DFT results

splitting of CHCHCHCCHCH* into co-products CHCHCCH* and C₂H₂* on the (10-11) face of ruthenium; harmonic transition-state theory on rev-vdW-DF2 (remark: this method missed its lab check on barriers); log10 k_fwd (s⁻¹) at 200 °C: 5.9; log10 k_fwd (s⁻¹) at 300 °C: 7.2; log10 k_fwd (s⁻¹) at 400 °C: 8.2; log10 of the backward rate constant in site⁻¹ s⁻¹ at 300 °C and unit coverages: 4.0
the reaction CH3C(CH2)(CH3)N* → CH3C(CH3)N* + CH2* on Mo(110); harmonic transition-state theory on r2SCAN+rVV10//rev-vdW-DF2 (remark: the same calculation in rev-vdW-DF2 missed its lab check on barriers); log10 k_fwd (s⁻¹) at 200 °C: 8.2; log10 k_fwd (s⁻¹) at 300 °C: 9.1; log10 k_fwd (s⁻¹) at 400 °C: 9.8; log10 of the backward rate constant in site⁻¹ s⁻¹ at 300 °C and unit coverages: 4.1
the reaction CO2* → CO* + O* on Ir(111) precovered with 9.7 O per nm², 1.03 nm² cell; harmonic transition-state theory on r2SCAN+rVV10//rev-vdW-DF2 (remark: the same calculation in rev-vdW-DF2 missed its lab check on clean surfaces' barriers; the layer rearranges into a higher form than its reference, and a lower one may exist; the search may have missed a lower arrangement of the layer); log10 k_fwd (s⁻¹) at 200 °C: -7.8; log10 k_fwd (s⁻¹) at 300 °C: -4.6; log10 k_fwd (s⁻¹) at 400 °C: -2.3; log10 of the backward rate constant in site⁻¹ s⁻¹ at 300 °C and unit coverages: 4.4; log10 of the reactive sticking coefficient at 300 °C, neglecting site blocking by the layer: -16.0
the reaction MoOCl4* → MoCl4* + O* on Si-terminated hexagonal MoSi2(10-11); harmonic transition-state theory on optB88-vdW//rev-vdW-DF2 (remark: the same calculation in rev-vdW-DF2 missed its lab check on barriers; it probably has a faster way to split; only an estimate, as no saddle converged; further bonds break past the saddle); log10 k_fwd (s⁻¹) at 200 °C: 5.8; log10 k_fwd (s⁻¹) at 300 °C: 7.1; log10 k_fwd (s⁻¹) at 400 °C: 8.0; log10 of the reactive sticking coefficient at 300 °C: 0.0
the reaction CH3CH2O* → CH3CHO* + H* on Rh(111); harmonic transition-state theory on r2SCAN+rVV10//rev-vdW-DF2 (remark: the same calculation in rev-vdW-DF2 missed its lab check on barriers; the slab's lower magnetic state isn't used); log10 k_fwd (s⁻¹) at 200 °C: 8.2; log10 k_fwd (s⁻¹) at 300 °C: 9.0; log10 k_fwd (s⁻¹) at 400 °C: 9.6; log10 of the backward rate constant in site⁻¹ s⁻¹ at 300 °C and unit coverages: 6.3
reaction Ir(Me-amd)(CO)2* → Ir(Me-amd)(CO)* + CO* on Si-terminated IrSi(011) (axes b < a < c), Me-amd: N,N'-dimethylacetamidinate; harmonic transition-state theory on RPBE//rev-vdW-DF2; log10 k_fwd (s⁻¹) at 200 °C: 8.5; log10 k_fwd (s⁻¹) at 300 °C: 9.4; log10 k_fwd (s⁻¹) at 400 °C: 10.1; log10 of the backward rate constant in site⁻¹ s⁻¹ at 300 °C and unit coverages: 4.4; log10 of the reactive sticking coefficient at 300 °C: -0.2
the reaction Rh(CH2CHCH2)* → Rh(CH2CHCH)* + H* on Si-terminated MnP-type RhSi(011) (axes b < a < c); harmonic transition-state theory on optB88-vdW//rev-vdW-DF2 (remark: the same calculation in rev-vdW-DF2 missed its lab check on barriers; the barrier may be too low, as DFT didn't follow the whole path); log10 k_fwd (s⁻¹) at 200 °C: 0.8; log10 k_fwd (s⁻¹) at 300 °C: 2.9; log10 k_fwd (s⁻¹) at 400 °C: 4.3; log10 of the backward rate constant in site⁻¹ s⁻¹ at 300 °C and unit coverages: 8.2
splitting of chemisorbed CH₂CH into adsorbed C₂H₂ and a hydrogen adatom on Si-terminated C54-type TiSi₂(111); harmonic transition-state theory on optB88-vdW//rev-vdW-DF2 (remark: the same calculation in rev-vdW-DF2 missed its lab check on barriers); log10 k_fwd (s⁻¹) at 200 °C: 6.9; log10 k_fwd (s⁻¹) at 300 °C: 8.0; log10 k_fwd (s⁻¹) at 400 °C: 8.7; log10 of the backward rate constant in site⁻¹ s⁻¹ at 300 °C and unit coverages: 7.0